Q: What does SevenNet-0 (machine-learned potential) give for hexagonal CuSi (space group #194)?
A: The energy of formation is 0.27 eV per atom.

Task: estimate the r2SCAN result for rhombohedral In5N2As2Sb (space group #160).
Answer: energy of formation 0.03 eV per atom